Computed values

| Formula | Symmetry | Theory | Remark | Energy of mixing from Fe4PdNi5 and Mn4PdNi5 in the Pmmm structure [meV/atom] | Poisson's ratio (Hill average) | Longitudinal speed of sound in a polycrystal [km/s] | Transverse speed of sound in a polycrystal [km/s] | Elastic Debye temperature [K] |
|---|---|---|---|---|---|---|---|---|
| Fe$_3$MnNi$_5$Pd | Pmm2, No. 25 | r2SCAN | doubtful: it relaxed to a cell whose proportions differ from the given one's by over 8% | 17.80 | 0.323 | 5.569 | 2.848 | 416.8 |